Formula; Case; Method; Remark; Result
the aqueous cleavage of the Ga-As bond of Ga(OH)2(H2O)-AsH2 (a cluster model of GaAs) by H3PO4; 1 further explicit water, etchant at 1 mol/L, a path on which the metal first binds the new group; ωB97M-V/SMD//B3LYP-D4; "this method missed its lab check; the metal has fewer neighbors than in many solids, so may react far more easily than its film; the metal may hold too few waters; ωB97M-V's barriers on metals are below measured ones"; "ΔE‡_elec(gas) contribution to ΔG‡ (25 °C) 47.6 kJ mol⁻¹; contribution of implicit solvation to the free energy of activation at 25 °C 40.4 kJ mol⁻¹; ΔZPE‡ at 25 °C -19.1 kJ mol⁻¹; ΔH_therm contribution to ΔG‡(25 °C) 0.7 kJ mol⁻¹; contribution of the entropy of activation to ΔG‡ at 25 °C (−TΔS‡) -2.3 kJ mol⁻¹"
polar orthorhombic ZrO2 (space group 29) with cation-site Mg at 3.12% and compensating O vacancies on 1.56% of the O sublattice; zero external stress, random alloy modelled by one Zr31MgO63 SQS; LDA; not checked against measurements; tr(ε_∞)/3 5.41